Computed values

With PBEsol, we obtain for a neutral missing manganese atom (VMn) in intermetallic MnCo₂Ga₃ (P4/mmm, #123) (pure-element reservoirs, 24-atom supercell) a formation enthalpy of 0.54 eV.
Calculations on a neutral As vacancy in Ti5As3 (P63/mcm) (32-atom cell, Ti-rich) with PET-OMat-S (machine-learned potential) yield a formation enthalpy of 1.16 eV.